Simulation summary

| formula | case | functional | remark | result |
|---|---|---|---|---|
| InGaZnO4 with an amorphous structure | Ga atom (neighbours O at 1.81, 1.84, 1.86 and 1.91 Å; nearest metal Zn at 3.10 Å; 2.97 Å from the defect) at interstitial H (charge 0; as H on metal; nearest metals Zn at 1.6 Å, In at 2.0 Å, Zn at 2.5 Å, Zn at 2.7 Å and Ga at 3.0 Å) | r²SCAN | a learned potential made the glass; the structure isn't a minimum in HSE06; this method's Ga and In couplings were 30 to 70% too small in two measured radicals; the isotropic part lacks core polarization; this form is never the stable one in HSE06 | Ga-69 isotropic HFCC -24.2 MHz; principal value of A(⁶⁹Ga) with the smallest magnitude -23.3 MHz; principal ⁶⁹Ga HFCC (middle in magnitude) -24.4 MHz; ⁶⁹Ga hyperfine coupling A_zz (largest-magnitude principal value) -25.0 MHz |
| amorphous oxide of Ga and Zn in the atomic ratio 1:1 | Ga atom (neighbours O at 1.86, 1.92 and 1.93 Å; nearest metal Zn at 2.87 Å; 1.84 Å from the defect) with the most spin in its sphere at an O vacancy holding one H (charge 0; as H on metal; the missing O was bonded to 2 Ga and 2 Zn; nearest metals Ga at 1.8 Å, Ga at 1.8 Å, Zn at 2.3 Å, Zn at 2.3 Å and Zn at 3.5 Å) | LAK on r²SCAN geometries | not checked against measurements; a learned potential made the glass; the isotropic part lacks core polarization; this form is never the stable one in HSE06 | Ga-69 isotropic HFCC 3082 MHz; principal value of A(⁶⁹Ga) with the smallest magnitude 3012 MHz; principal ⁶⁹Ga HFCC (middle in magnitude) 3014 MHz; ⁶⁹Ga hyperfine coupling A_zz (largest-magnitude principal value) 3222 MHz |
| Ga2O3 with an amorphous structure | Ga atom (neighbours O at 1.87, 1.89, 1.91, 1.95 and 1.96 Å; nearest metal Ga at 2.89 Å; 2.53 Å from the defect) at interstitial H (charge 0; as unbonded H; nearest metals Ga at 2.4 Å, Ga at 2.4 Å, Ga at 2.5 Å, Ga at 2.7 Å and Ga at 3.0 Å) | HSE06 on r²SCAN geometries | a learned potential made the glass; this method's Ga and In couplings were 30 to 70% too small in two measured radicals; the isotropic part lacks core polarization; this form is never the stable one in HSE06 | Ga-69 isotropic HFCC -33.9 MHz; principal value of A(⁶⁹Ga) with the smallest magnitude -33.1 MHz; principal ⁶⁹Ga HFCC (middle in magnitude) -33.9 MHz; ⁶⁹Ga hyperfine coupling A_zz (largest-magnitude principal value) -34.8 MHz |
| In-Ga-Zn oxide (amorphous, 2:3:1 metal atomic ratio) | Ga atom (neighbours O at 1.82, 1.84 and 1.94 Å; nearest metal In at 3.14 Å; 1.57 Å from the defect) with the most spin in its sphere at an O vacancy (charge +1; the missing O was bonded to 2 In and 1 Ga; nearest metals Ga at 1.6 Å, In at 2.5 Å, In at 2.6 Å, Zn at 2.9 Å and Ga at 2.9 Å) | HSE06 on r²SCAN geometries | not checked against measurements; a learned potential made the glass; this method's Ga and In couplings were 30 to 70% too small in two measured radicals; the isotropic part lacks core polarization; this form is never the stable one in HSE06 | Ga-69 isotropic HFCC 2023 MHz; principal value of A(⁶⁹Ga) with the smallest magnitude 1955 MHz; principal ⁶⁹Ga HFCC (middle in magnitude) 1958 MHz; ⁶⁹Ga hyperfine coupling A_zz (largest-magnitude principal value) 2154 MHz |
| amorphous Ga-Zn oxide (Ga:Zn = 5:1) | metal with the most spin at an O vacancy holding one H (charge 0; with one electron trapped on metals) | HSE06 on r²SCAN geometries | not checked against measurements; a learned potential made the glass; this method's Ga and In couplings were 30 to 70% too small in two measured radicals; the isotropic part lacks core polarization; such forms are almost never the stable ones; some sites may ionize in a larger cell; some sites aren't minima in HSE06 | isotropic ⁶⁹Ga hyperfine coupling (mean over 21 sites where that is Ga) 2290 MHz; isotropic ⁶⁹Ga hyperfine coupling (lowest of 21 sites where that is Ga) 972 MHz; isotropic ⁶⁹Ga hyperfine coupling (highest of 21 sites where that is Ga) 4889 MHz; scatter (1σ) of the isotropic ⁶⁹Ga hyperfine coupling (over 21 sites where that is Ga) 1184 MHz; isotropic ⁶⁹Ga hyperfine coupling (mean over the 13 sites where it's bonded to 3 O) 2248 MHz; isotropic ⁶⁹Ga hyperfine coupling (mean over the 4 sites where it's bonded to 3 O and 1 H) 2234 MHz |
| amorphous oxide of In and Ga in the atomic ratio 1:5 | Ga atom (neighbours O at 1.82, 1.83, 1.88 and 2.01 Å; nearest metal In at 2.85 Å; 3.61 Å from the defect) at an O vacancy holding one H (charge 0; as H on metal; the missing O was bonded to 3 Ga; nearest metals Ga at 1.7 Å, Ga at 1.9 Å, Ga at 2.2 Å, In at 3.1 Å and Ga at 3.4 Å) | LAK on r²SCAN geometries | not checked against measurements; a learned potential made the glass; the isotropic part lacks core polarization; this form is never the stable one in HSE06 | Ga-69 isotropic HFCC 156 MHz; principal value of A(⁶⁹Ga) with the smallest magnitude 145 MHz; principal ⁶⁹Ga HFCC (middle in magnitude) 147 MHz; ⁶⁹Ga hyperfine coupling A_zz (largest-magnitude principal value) 175 MHz |
| amorphous oxide of Ga and Zn in the atomic ratio 2:1 | Ga atom (neighbours O at 1.86, 1.89 and 1.91 Å; nearest metal Zn at 2.80 Å; 2.72 Å from the defect) with the most spin in its sphere at an O vacancy holding one H (charge 0; as H on metal; the missing O was bonded to 2 Ga and 1 Zn; nearest metals Zn at 1.9 Å, Ga at 2.0 Å, Ga at 2.5 Å, Ga at 2.7 Å and Ga at 3.2 Å) | HSE06 on r²SCAN geometries | not checked against measurements; a learned potential made the glass; this method's Ga and In couplings were 30 to 70% too small in two measured radicals; the isotropic part lacks core polarization; this form is never the stable one in HSE06 | Ga-69 isotropic HFCC 3317 MHz; principal value of A(⁶⁹Ga) with the smallest magnitude 3243 MHz; principal ⁶⁹Ga HFCC (middle in magnitude) 3244 MHz; ⁶⁹Ga hyperfine coupling A_zz (largest-magnitude principal value) 3466 MHz |
| In-Ga-Zn oxide (amorphous, 1:4:1 metal atomic ratio) | Ga atom (neighbours O at 1.83, 1.85, 1.88 and 1.89 Å; nearest metal Ga at 3.02 Å; 4.37 Å from the defect) at an O vacancy holding one H (charge 0; as H on metal; the missing O was bonded to 2 Ga and 1 Zn; nearest metals Ga at 1.8 Å, Ga at 2.0 Å, Zn at 2.1 Å, Ga at 2.9 Å and Ga at 3.6 Å) | LAK on r²SCAN geometries | not checked against measurements; a learned potential made the glass; it may ionize in a larger cell; the isotropic part lacks core polarization; this form is never the stable one in HSE06 | Ga-69 isotropic HFCC 218 MHz; principal value of A(⁶⁹Ga) with the smallest magnitude 214 MHz; principal ⁶⁹Ga HFCC (middle in magnitude) 214 MHz; ⁶⁹Ga hyperfine coupling A_zz (largest-magnitude principal value) 228 MHz |
| In-Ga-Zn oxide (amorphous, 1:3:6 metal atomic ratio) | Ga atom (neighbours O at 1.87, 1.88 and 1.97 Å; nearest metal Ga at 2.63 Å; 1.12 Å from the defect) with the most spin in its sphere at an O vacancy (charge +1; the missing O was bonded to 2 Ga and 1 Zn; nearest metals Ga at 1.1 Å, Ga at 2.1 Å, Zn at 2.4 Å, Zn at 3.1 Å and Zn at 3.6 Å) | r²SCAN | not checked against measurements; a learned potential made the glass; this method's Ga and In couplings were 30 to 70% too small in two measured radicals; the isotropic part lacks core polarization; this form is never the stable one in HSE06 | Ga-69 isotropic HFCC 914 MHz; principal value of A(⁶⁹Ga) with the smallest magnitude 850 MHz; principal ⁶⁹Ga HFCC (middle in magnitude) 858 MHz; ⁶⁹Ga hyperfine coupling A_zz (largest-magnitude principal value) 1033 MHz |
| amorphous oxide of Ga and Zn in the atomic ratio 1:5 | Ga atom (neighbours O at 1.85, 1.86 and 1.87 Å; nearest metal Zn at 3.05 Å; 1.67 Å from the defect) with the most spin in its sphere at an O vacancy (charge +1; the missing O was bonded to 1 Ga and 2 Zn; nearest metals Ga at 1.7 Å, Zn at 1.9 Å, Zn at 2.0 Å, Ga at 3.1 Å and Zn at 3.2 Å) | LAK on r²SCAN geometries | not checked against measurements; a learned potential made the glass; the isotropic part lacks core polarization; this form is never the stable one in HSE06 | Ga-69 isotropic HFCC 1407 MHz; principal value of A(⁶⁹Ga) with the smallest magnitude 1341 MHz; principal ⁶⁹Ga HFCC (middle in magnitude) 1343 MHz; ⁶⁹Ga hyperfine coupling A_zz (largest-magnitude principal value) 1537 MHz |
| In-Ga-Zn oxide (amorphous, 4:2:3 metal atomic ratio) | Ga atom (neighbours O at 1.81, 1.82, 1.85 and 1.89 Å; nearest metal Ga at 2.99 Å; 2.25 Å from the defect) at interstitial H (charge 0; as H on metal; nearest metals In at 2.0 Å, In at 2.2 Å, Ga at 2.3 Å, In at 2.5 Å and In at 3.3 Å) | LAK on r²SCAN geometries | a learned potential made the glass; the isotropic part lacks core polarization; this form is never the stable one in HSE06 | Ga-69 isotropic HFCC -42.7 MHz; principal value of A(⁶⁹Ga) with the smallest magnitude -40.4 MHz; principal ⁶⁹Ga HFCC (middle in magnitude) -42.4 MHz; ⁶⁹Ga hyperfine coupling A_zz (largest-magnitude principal value) -45.3 MHz |
| amorphous In-Ga oxide (In:Ga = 1:1) | Ga atom (neighbours O at 1.78, 1.79 and 1.90 Å; nearest metal In at 2.93 Å; 1.79 Å from the defect) at an O vacancy (charge +1; the missing O was bonded to 1 In and 2 Ga; nearest metals In at 1.5 Å, Ga at 1.8 Å, Ga at 3.5 Å, Ga at 3.5 Å and In at 3.5 Å) | r²SCAN | not checked against measurements; a learned potential made the glass; this method's Ga and In couplings were 30 to 70% too small in two measured radicals; the isotropic part lacks core polarization; this form is never the stable one in HSE06 | Ga-69 isotropic HFCC 523 MHz; principal value of A(⁶⁹Ga) with the smallest magnitude 476 MHz; principal ⁶⁹Ga HFCC (middle in magnitude) 477 MHz; ⁶⁹Ga hyperfine coupling A_zz (largest-magnitude principal value) 616 MHz |
| In-Ga-Zn oxide (amorphous, 1:2:1 metal atomic ratio) | Ga atom (neighbours O at 1.86, 1.97 and 1.99 Å; nearest metal Zn at 3.16 Å; 1.67 Å from the defect) with the most spin in its sphere at an O vacancy (charge +1; the missing O was bonded to 3 Ga; nearest metals Ga at 1.7 Å, Ga at 2.7 Å, Ga at 3.2 Å, Zn at 3.3 Å and Zn at 3.4 Å) | LAK on r²SCAN geometries | not checked against measurements; a learned potential made the glass; the isotropic part lacks core polarization; this form is never the stable one in HSE06 | Ga-69 isotropic HFCC 3916 MHz; principal value of A(⁶⁹Ga) with the smallest magnitude 3843 MHz; principal ⁶⁹Ga HFCC (middle in magnitude) 3844 MHz; ⁶⁹Ga hyperfine coupling A_zz (largest-magnitude principal value) 4062 MHz |
| In-Ga-Zn oxide (amorphous, 1:1:2 metal atomic ratio) | metal with the most spin at an O vacancy (charge +1) | r²SCAN | not checked against measurements; a learned potential made the glass; this method's Ga and In couplings were 30 to 70% too small in two measured radicals; the isotropic part lacks core polarization; such forms are almost never the stable ones; some sites may ionize in a larger cell; some sites aren't minima in HSE06 | isotropic ⁶⁹Ga hyperfine coupling (mean over 17 sites where that is Ga) 1327 MHz; isotropic ⁶⁹Ga hyperfine coupling (lowest of 17 sites where that is Ga) 725 MHz; isotropic ⁶⁹Ga hyperfine coupling (highest of 17 sites where that is Ga) 2021 MHz; scatter (1σ) of the isotropic ⁶⁹Ga hyperfine coupling (over 17 sites where that is Ga) 406 MHz |
| In-Ga-Zn oxide (amorphous, 2:1:2 metal atomic ratio) | Ga atom (neighbours O at 1.83, 1.88 and 1.89 Å; nearest metal Zn at 2.84 Å; 1.58 Å from the defect) with the most spin in its sphere at an O vacancy (charge +1; the missing O was bonded to 1 In and 2 Ga; nearest metals Ga at 1.6 Å, Ga at 2.0 Å, In at 2.5 Å, Zn at 3.4 Å and Zn at 3.5 Å) | HSE06 on r²SCAN geometries | not checked against measurements; a learned potential made the glass; the structure isn't a minimum in HSE06; it may ionize in a larger cell; this method's Ga and In couplings were 30 to 70% too small in two measured radicals; the isotropic part lacks core polarization; this form is never the stable one in HSE06 | Ga-69 isotropic HFCC 2798 MHz; principal value of A(⁶⁹Ga) with the smallest magnitude 2715 MHz; principal ⁶⁹Ga HFCC (middle in magnitude) 2716 MHz; ⁶⁹Ga hyperfine coupling A_zz (largest-magnitude principal value) 2962 MHz |
| amorphous oxide of In and Ga in the atomic ratio 1:2 | Ga atom (neighbours O at 1.86, 1.86 and 1.88 Å; nearest metal Ga at 2.76 Å; 1.92 Å from the defect) with the most spin in its sphere at an O vacancy (charge +1; the missing O was bonded to 4 Ga; nearest metals Ga at 1.9 Å, Ga at 2.3 Å, Ga at 2.3 Å, Ga at 2.4 Å and Ga at 3.2 Å) | LAK on r²SCAN geometries | not checked against measurements; a learned potential made the glass; the isotropic part lacks core polarization; this form is never the stable one in HSE06 | Ga-69 isotropic HFCC 2106 MHz; principal value of A(⁶⁹Ga) with the smallest magnitude 2021 MHz; principal ⁶⁹Ga HFCC (middle in magnitude) 2023 MHz; ⁶⁹Ga hyperfine coupling A_zz (largest-magnitude principal value) 2273 MHz |
| amorphous In-Ga-Zn oxide (In:Ga:Zn = 1:3:2) | Ga atom (neighbours O at 1.82, 1.92 and 1.96 Å; nearest metal Zn at 3.07 Å; 1.81 Å from the defect) with the most spin in its sphere at an O vacancy holding one H (charge 0; as H on metal; the missing O was bonded to 1 In, 1 Ga and 1 Zn; nearest metals Zn at 1.8 Å, Ga at 1.8 Å, In at 2.5 Å, Ga at 3.1 Å and Zn at 3.2 Å) | r²SCAN | not checked against measurements; a learned potential made the glass; this method's Ga and In couplings were 30 to 70% too small in two measured radicals; the isotropic part lacks core polarization; this form is never the stable one in HSE06 | Ga-69 isotropic HFCC 2807 MHz; principal value of A(⁶⁹Ga) with the smallest magnitude 2736 MHz; principal ⁶⁹Ga HFCC (middle in magnitude) 2737 MHz; ⁶⁹Ga hyperfine coupling A_zz (largest-magnitude principal value) 2948 MHz |
| In-Ga-Zn oxide (amorphous, 3:1:1 metal atomic ratio) | Ga atom (neighbours O at 1.83, 1.83, 1.91 and 1.92 Å; H at 1.95 Å; nearest metal Ga at 3.04 Å; 1.95 Å from the defect) at interstitial H (charge 0; as H on metal; nearest metals In at 1.9 Å, Ga at 2.0 Å, Zn at 2.4 Å, In at 3.5 Å and Zn at 3.6 Å) | HSE06 on r²SCAN geometries | a learned potential made the glass; the structure isn't a minimum in HSE06; this method's Ga and In couplings were 30 to 70% too small in two measured radicals; the isotropic part lacks core polarization; this form is never the stable one in HSE06 | Ga-69 isotropic HFCC -157 MHz; principal value of A(⁶⁹Ga) with the smallest magnitude -138 MHz; principal ⁶⁹Ga HFCC (middle in magnitude) -164 MHz; ⁶⁹Ga hyperfine coupling A_zz (largest-magnitude principal value) -169 MHz |